Computed values

## rhombohedral Sc4Co15NiAl4 intermetallic (space group R3m, no. 160)
r²SCAN results
DOS near EF (about ±0.4 eV): 0.867 states/eV per atom
near-EF spin polarization: -43.90 %
maximum site-projected spin moment: 1.721 μB

## trigonal F2 Hf1 O6 P2 (space group P-3m1, no. 164), isolated sheet, layer count 2
MGGAC results
electron affinity χ: 2.81 eV

## Hf2NbCN2 (space group I4mm)
HSE results
remark: doubtful: it includes the strain energy of another functional's geometry
formation energy per atom: -1.34 eV atom⁻¹

## tetragonal scandium silver antimonide (ScAg2Sb) (space group P4/mmm, no. 123), neutral antisite Ag on the Sc sublattice (AgSc), 32-atom cell, chemical potentials of the pure elements
r2SCAN-L results
remark: doubtful: it includes the strain energy of another functional's geometry
formation energy: 2.45 eV

## tetragonal sodium copper carbide (NaCuC2) (space group P4/mmm, no. 123)
HSE results
theoretical Eg^dir: 2.305 eV
directionally averaged hole effective mass (harmonic mean): 1.573 m₀

## cubic HfMn4Ga intermetallic (space group F-43m, no. 216), neutral Hf vacancy (VHf), 24-atom cell, chemical potentials of the pure elements
SevenNet-l3i5 (machine-learned potential) results
formation energy: 3.05 eV

## trigonal barium lanthanum nickel arsenide (BaLaNi2As2) (space group P-3m1, no. 164)
MACE-MPA-0 (machine-learned potential) results
remark: without LO-TO splitting
highest phonon wavenumber at q = 0 (without LO–TO splitting): 200 cm⁻¹

## orthorhombic Cd3 Se2 Te3 Zn2 (space group Imm2, no. 44), (100) face, 4.3 Å thick
HSE results
surface energy: 0.20 J m-2

## tetragonal barium gold antimonide (Ba2AuSb) (space group P4/mmm, no. 123), La on the Ba site (LaBa), on 1 of 16 sublattice sites
r²SCAN results
DOS near EF (about ±0.4 eV): 0.323 states/eV per atom

## orthorhombic Cs1 F1 H2 Na2 (space group Immm, no. 71), (010) face, 9.2 Å thick
r2SCAN+rVV10 results
E_vac − E_VBM: 4.17 eV

## tetragonal cobalt silicide (Co3Si) (space group I4/mcm, no. 140), (101) face, 4.0 Å thick
HSE results
magnetic moment: 1.37 Bohr magnetons per atom

## orthorhombic barium germanide (Ba3Ge4) (space group Immm, no. 71), (100) face, 4.2 Å thick
GGA-PBEsol results
DOS near EF (about ±0.2 eV): 1.061 states/eV per atom

## trigonal O6 Pb1 Sr1 Te1 (space group P312, no. 149), neutral H interstitial defect (H_{i}), 27-atom cell, chemical potentials of the pure elements
HSE results
remark: doubtful: it includes the strain energy of another functional's geometry
formation energy: 0.15 eV

## tetragonal Au4Cu intermetallic (space group I4/mmm, no. 139), (101) face, 11.3 Å thick
r2SCAN+D4 results
surface energy: 1.44 J m-2
experiment: Cu0.2Au0.8 (alloy): mean surface energy = 1.14 J/m² (1123 K)

## tetragonal LaScPd6 intermetallic (space group P4/mmm, no. 123), In on the Pd site (InPd) (next to 8 Pd and 4 Sc), on 1 of 24 sublattice sites
SevenNet-0 (machine-learned potential) results
energy of substitution: 0.03 eV

## monoclinic Ge2 S1 Sn1 Te2 (space group Pm, no. 6)
r²SCAN results
lattice parameter along the a axis: 7.536 Å
b-axis lattice constant: 4.130 Å
c-axis lattice parameter: 11.03 Å